DFT results

DFT (PBEsol) run on Sc2CdC (P4/nmm) finished: magnetization M = 0.0 Bohr magnetons per atom
Meep, on r2SCAN with the gap of HSE06 run on BaSrTi2O6 (P4/mmm) finished: efficiency of one zone of a flat lens at a wavelength of 532 nm = 51 %
r2SCAN meta-GGA run on GdAu3O6 (C2/c), (001) surface finished: VBM depth below vacuum = 6.6 eV
r2SCAN meta-GGA run on Ce3N4 (No. 220), no spin finished: computed E_gap = 1.4 eV
r2SCAN meta-GGA run on ordered Zr0.5Ti0.5IrSb (No. 115), temperature: 300 finished: r2SCAN BTE lattice thermal conductivity along c at 300 K = 14.05 W/m·K
r2SCAN meta-GGA run on ScZrPt2SnBi (P-4m2) finished: mean atomic volume = 22 A^3/atom
r2SCAN meta-GGA run on Rb3O (P63/mcm) finished: polarised reflectance contrast ΔR at 633 nm = 5 points
r2SCAN meta-GGA run on NaVS2 (No. 12) (remark: the magnetic order is undecided) finished: magnetization M = 0.5 Bohr magnetons per atom